Computed values

Compound; Space group; Method; Result; measured
MgMnGa2; P4/mmm; r²SCAN; "ρ_calc 5.60 g cm⁻³; energy relative to the most stable decomposition products 66 meV/atom; atomization energy per atom 2.80 eV atom⁻¹; DOS at EF 0.32 per eV per atom"; -
Mo14V14O76Se; R3; r²SCAN+rVV10; "ρ_calc 3.83 g cm⁻³; energy relative to the most stable decomposition products 114 meV/atom; atomization energy per atom 5.71 eV atom⁻¹"; -
CdZr3B4; P-6m2; r²SCAN; "ρ_calc 6.67 g cm⁻³; energy relative to the most stable decomposition products 26 meV/atom; atomization energy per atom 6.17 eV atom⁻¹; DOS at EF 0.37 per eV per atom"; -
VCuO4; C2/c; r²SCAN+U; "ρ_calc 3.31 g cm⁻³; energy relative to the most stable decomposition products 119 meV/atom"; -
Mo3Cs7O13; P-1; r²SCAN+U; "ρ_calc 4.27 g cm⁻³; energy relative to the most stable decomposition products 34 meV/atom"; -
MnCuS2; Pna2_1; r²SCAN; "ρ_calc 3.99 g cm⁻³; energy relative to the most stable decomposition products 25 meV/atom; atomization energy per atom 3.94 eV atom⁻¹; DOS at EF 0.40 per eV per atom"; -
SrC2 (strontium acetylide); C2/m; r²SCAN; "ρ_calc 3.19 g cm⁻³; energy relative to the most stable decomposition products 8 meV/atom; atomization energy per atom 5.81 eV atom⁻¹"; SrC2 (tetragonal, I4/mmm): density = 3.2 g/cm³
MgKSb; P4/nmm; r²SCAN; "ρ_calc 3.21 g cm⁻³; energy relative to the most stable decomposition products -125 meV/atom; atomization energy per atom 2.45 eV atom⁻¹"; -
hafnium tin carbide MAX phase; -; r²SCAN; "ρ_calc 11.69 g cm⁻³; atomization energy per atom 6.73 eV atom⁻¹; DOS at EF 0.375 per eV per atom"; density = 11.8 g/cm³
Hf3Os4Ga; Im-3m; r²SCAN; "ρ_calc 17.49 g cm⁻³; energy relative to the most stable decomposition products 62 meV/atom; atomization energy per atom 7.37 eV atom⁻¹; DOS at EF 0.37 per eV per atom"; -
Pd4La3H12; Im-3m; r²SCAN; "ρ_calc 6.59 g cm⁻³; energy relative to the most stable decomposition products 47 meV/atom; atomization energy per atom 3.46 eV atom⁻¹; DOS at EF 0.19 per eV per atom"; -
La2SiO5 (lanthanum monosilicate); P2_1/c; r²SCAN; "ρ_calc 5.46 g cm⁻³; energy relative to the most stable decomposition products -35 meV/atom; atomization energy per atom 6.95 eV atom⁻¹"; -